Computed values

Compound; Symmetry; Method; Best other order less best altermagnet [meV per magnetic atom]
TaMnP; No. 62; r2SCAN meta-GGA; 37
YTi5; No. 189; r2SCAN meta-GGA; 13